DFT results

We ran HSEsol on Zr3AlN (No. 63) (uniaxially strained by +3% along [001], zero transverse strain) and found that its DOS near EF (about ±0.2 eV) is 0.371 states/eV per atom, its elastic strain energy is 12.71 meV atom⁻¹ and its σ (uniaxial, tension positive) is 7.600 GPa.